First-principles data

NbW2SnS8 (space group P-6m2), P substituting for S (site 2 of 4), 1 in 24 by rev-vdW-DF2 => substitution energy 2.13 eV
α-Si3N4 (space group P31c), O substituting for N (site 1 of 4), 1 in 16 by GGA-PBEsol => lattice constant a 7.798 Å, lattice constant c 5.665 Å, mean distance from the doped site to its 3 nearest neighbours 1.817 Å, change in volume per atom 1.353 %
AgBiO2 (space group C2/m) by HSE06 => calculated band gap 2.11 eV
β-LiAsSe2 by GGA-PBEsol => shortest distance between two atoms 2.344 Å
(110) Ta2W surface (space group P4/mmm), 4.6 Å film by GGA-PBE => mean distance to the nearest neighbour 2.663 Å, distance between the film's outermost nuclei 2.213 Å, shortest distance between two atoms 2.644 Å
Mg2GeSiN4 (space group I-4), neutral vacancy on the Mg sublattice (site 2 of 2), 40-atom cell by GGA-PBEsol => net spin moment of the cell 2 μB, largest spin moment on one atom 0.266 μB
boron nitride (space group P-6m2), freestanding sheet, 2 layers by LDA (remark: doubtful) => electron affinity 1.84 eV; vs experiment: BN (cubic, F-43m): electron affinity = -0.3 eV
ordered In0.8Ga0.2P (space group Cm) by r²SCAN => lattice constant a 7.125 Å, lattice constant b 4.114 Å, lattice constant c 16.99 Å
H4FeO2Cl2 (space group C2/m), N substituting for O, 25% N by GGA-PBE => lattice constant a 7.949 Å, lattice constant b 8.678 Å, lattice constant c 3.576 Å, mean distance from the doped site to its 2 nearest neighbours 1.022 Å, change in volume per atom 0.047 %
Nb2CN (space group P3m1), neutral C vacancy, 36-atom cell, from the pure elements by r²SCAN => defect formation energy 0.78 eV
TiSSe (space group P3m1), freestanding sheet, 1 layer by vdW-DF2 (remark: doubtful) => work function 5.61 eV
WMo3Se4Te4 (space group P3m1), Bi substituting for Te (site 1 of 4), 1 in 12 by PBE+D3(BJ) => substitution energy 1.20 eV
Co3NiSi8 (space group P-1), Al substituting for Si (next to 2 Co and 2 Ni), 1 in 24 by GGA-PBEsol => lattice constant a 3.773 Å, lattice constant b 6.521 Å, lattice constant c 6.538 Å, mean distance from the doped site to its 4 nearest neighbours 2.372 Å, change in volume per atom 0.643 %
ordered Mg0.75Cd0.25S (space group R3m), In substituting for Cd, under -1.5% of biaxial strain in the (111) plane, 1 in 4 by GGA-PBEsol => lattice constant a 7.929 Å, lattice constant c 10.09 Å, mean distance from the doped site to its 4 nearest neighbours 2.623 Å, change in volume per atom 0.952 %
(10-10) wurtzite zinc monoselenide surface (space group P63mc), 10.4 Å film by GGA-PBE (remark: doubtful: it includes the strain energy of another functional's geometry) => surface energy 0.34 J/m2; vs experiment: ZnSe (F-43m): surface energy = 0.6 J/m² ((110) face, fracture energy, fracture experiments)
Nb2S2TeSe, freestanding sheet by GGA-PBEsol => mean distance to the nearest neighbour 2.526 Å, height between the outermost atoms 3.867 Å, lattice constant a 6.780 Å, lattice constant b 11.83 Å, mean distance from Se to its 3 nearest neighbours 2.586 Å, mean distance from Te to its 3 nearest neighbours 2.803 Å
Sb2SeTe2 (space group C2/m), Bi substituting for Te (6-fold site), 1 in 12 by PBE+D3 (remark: doubtful: it includes the strain energy of another functional's geometry) => substitution energy 1.00 eV
rock-salt scandium(III) nitride by GGA-PBEsol => energy of formation -2.08 eV/atom; vs experiment: formation enthalpy = -285 kJ/mol (298 K)
NbWS2Se2 (space group P3m1), Mo substituting for W, 1 in 4 by rev-vdW-DF2 => density of states within about 0.4 eV of the Fermi level 0.388 states/eV per atom
PtSTe (space group Cm), P substituting for Te (site 2 of 3), 1 in 12 by GGA-PBEsol => substitution energy 0.02 eV
(100) TiNbO4 surface (space group I-4m2), 3.9 Å film by GGA-PBEsol => density of states within about 0.2 eV of the Fermi level 0.368 states/eV per atom
HfZrGa (space group Ima2) by GGA-PBEsol => calculated band gap 0.00 eV
Hf3Zr3N4O6 (space group Cm) by HSE03 => calculated widest gap near the Fermi level 3.848 eV, calculated gap between filled and empty levels 3.848 eV
Zn6Se2STe3 (space group P31m) by WC => energy of formation -0.45 eV/atom